{"formula": "ZnS2O6·6H2O", "sg": "P-1", "xc": "r2SCAN+rVV10", "electron effective mass at 3° from the normal to the bc plane [m_e]": 0.70, "effective mass of electrons (14° from the normal to the a–c plane) [m_e]": 0.74, "electron m* at 10° relative to the c axis [m_e]": 2.5}
{"formula": "hexagonal LiCl", "sg": "No. 186", "xc": "r2SCAN meta-GGA", "ab-plane effective electron mass [m_e]": 0.54, "effective mass of electrons along the crystallographic c axis [m_e]": 0.53}
{"formula": "monoclinic K3SnF7", "sg": "No. 8", "xc": "r2SCAN meta-GGA", "me* at 5° from the ab-plane normal [m_e]": 0.72, "electron mass parallel to the b-axis [m_e]": 0.73, "electron mass 5° off the a-axis [m_e]": 0.74}
{"formula": "KNaHgTe2", "sg": "I-4m2", "xc": "r2SCAN+rVV10", "ab-plane effective electron mass [m_e]": 0.19, "effective mass of electrons along the crystallographic c axis [m_e]": 0.070}
{"formula": "orthorhombic FrNaHgSe2", "sg": "No. 67", "xc": "r2SCAN+rVV10", "electron mass parallel to the b-axis [m_e]": 0.26, "effective mass of electrons along the crystallographic c axis [m_e]": 0.35, "a-axis electron effective mass [m_e]": 0.45}
{"formula": "triclinic C22H20CdN6O10", "sg": "No. 2", "xc": "r2SCAN+rVV10", "electron mass 9° off the a-axis [m_e]": 6.2, "effective mass of electrons (11° from the normal to the a–c plane) [m_e]": 18}
{"formula": "TlAuCl3", "sg": "C2/m", "xc": "r2SCAN+rVV10", "electron mass parallel to the b-axis [m_e]": 0.68, "conduction-band effective mass along the [101] axis [m_e]": 1.4}
{"formula": "monoclinic K2YUTe4", "sg": "No. 10", "xc": "r2SCAN+rVV10", "electron mass parallel to the b-axis [m_e]": 0.27, "electron m* at 6° relative to [101] [m_e]": 0.56, "conduction-band effective mass along the [10−1] axis [m_e]": 1.5}
{"formula": "trigonal AcAlPuO6", "sg": "No. 149", "xc": "r2SCAN meta-GGA", "ab-plane effective electron mass [m_e]": 23, "effective mass of electrons along the crystallographic c axis [m_e]": 49}
{"formula": "orthorhombic RbBBr4", "sg": "No. 63", "xc": "r2SCAN+rVV10", "a-axis electron effective mass [m_e]": 0.41, "effective mass of electrons along the crystallographic c axis [m_e]": 1.1, "electron mass parallel to the b-axis [m_e]": 1.9}
{"formula": "monoclinic IrSbS4", "sg": "No. 12", "xc": "r2SCAN+rVV10", "electron mass parallel to the b-axis [m_e]": 0.38, "me* at 4° from the ab-plane normal [m_e]": 0.58, "electron mass 4° off the a-axis [m_e]": 1.5}
{"formula": "orthorhombic CsCuPuS3", "sg": "No. 63", "xc": "r2SCAN+rVV10", "a-axis electron effective mass [m_e]": 4.0, "effective mass of electrons along the crystallographic c axis [m_e]": 7.0}
{"formula": "orthorhombic Mg3Al7Si4O22", "sg": "No. 38", "xc": "r2SCAN meta-GGA", "a-axis electron effective mass [m_e]": 3.9}
{"formula": "Li2Mn3TeO8", "sg": "C2/c", "xc": "r2SCAN+U", "electron mass 5° off the a-axis [m_e]": 3.1, "electron mass parallel to the b-axis [m_e]": 7.4, "me* at 5° from the ab-plane normal [m_e]": 19}
{"formula": "monoclinic C10H16Ga2", "sg": "No. 14", "xc": "r2SCAN+rVV10", "a-axis electron effective mass [m_e]": 0.67, "electron mass parallel to the b-axis [m_e]": 2.5, "effective electron mass along c* [m_e]": 8.0}
{"formula": "RaCr2(P2O7)2", "sg": "P-1", "xc": "r2SCAN+U", "electron effective mass me* (3° off the b-axis) [m_e]": 1.2, "electron effective mass at 14° from the normal to the bc plane [m_e]": 11}